Computed values

compound & case & functional & remark & result \\
\hline
Si vacancy with added 4 H near the interface of SiO2 on the polar faces of 4H-SiC & 0.7 Å into the 4H-SiC from interface 1, the Si face, (0001), of 4H-SiC against SiO2 & DFT (r2SCAN) & one site in one model; the defect moves or rebonds away from this site; includes a wider rearrangement of the stack; a broken-symmetry spin state; its depth differs with its charge; not checked against measurements & total detachment energy of 4 H to free atoms at unchanged charge state +2 10.10 eV \\
Si vacancy containing 4 H atoms close to the interface between Si3N4 and the underlying Si(001) & 3.8 Å into the Si from interface 1 & HISS & one site in one model; the defect moves or rebonds away from this site; includes a wider rearrangement of the stack; the carrier is trapped on other atoms nearby; not checked against measurements & total detachment energy of 4 H to free atoms at unchanged charge state 0 12.27 eV; binding energy w.r.t. 4 gas-phase H atoms (positive when bound), mid-gap Fermi level of Si 12.27 eV \\